DFT results

compound, space group, system, theory, remark, result
cubic Cu, Fm3̄m, Cr_Cu at the ISF on the (111) plane, RPBE on r2SCAN geometries, not checked against measurements, segregation energy at the site closest to the fault plane (negative = bound) -0.004 eV
"layered hexagonal AlN, held flat", -, in-plane lattice fixed to that of wurtzite (0001) at -3% biaxial strain, HSE06 on r2SCAN+rVV10 geometries, this method missed its lab check, calculated bandgap 5.2 eV
C54 TiSi₂, -, Be_Ti, DFT (r2SCAN), not checked against measurements, "relaxation volume -2.3 Å^3; slope of the defect formation energy versus biaxial strain in the (001) plane (tensile positive) 47 meV/%; ∂E_form/∂ε for [100] uniaxial loading with free lateral relaxation, tensile strain positive 59 meV/%"
otherwise H-saturated Si(001)(2×1) containing rebonded SB steps, -, "reaction SiH2Cl2(g) → SiHCl2* + H* (dissociative adsorption) at the two atoms of the upper terrace's last dimer (bare Si and bare Si), 4.73 nm² surface cell", transition-state theory on HSE06-D3(BJ)//r2SCAN+rVV10 with a ωB97M-V cluster correction, r2SCAN+rVV10 missed its lab check on barriers, "decadic logarithm of the rate per available site in 1/s, from the gas phase over the barrier, at 1 Torr and 400 °C 1.9; decadic logarithm of the rate per available site in 1/s, from the gas phase over the barrier, at 1 Torr and 600 °C 1.8; decadic logarithm of the rate per available site in 1/s, from the gas phase over the barrier, at 1 Torr and 800 °C 1.8; decadic logarithm of the rate per available site in 1/s, from the gas phase over the barrier, at 1 Torr and 1000 °C 1.8; log10 k (s⁻¹) for barrier crossing from the adsorbed state, 400 °C 9.7; log10 k (s⁻¹) for barrier crossing from the adsorbed state, 600 °C 10.0"